Calculated properties

Within r²SCAN+rVV10, cubic CsO3Pa [Pm-3m] is found to have a ρ of 7.94 g cm⁻³, an energy relative to competing phases of -138 meV/atom and an atomization energy per atom of 6.59 eV per atom.
tetragonal B2MnTa2 [P4/mbm] was studied in r²SCAN, where its ρ equals 13.01 g cm⁻³, its energy relative to competing phases equals 10 meV/atom, its atomization energy per atom equals 7.00 eV per atom and its DOS at the Fermi level equals 0.41 per eV per atom.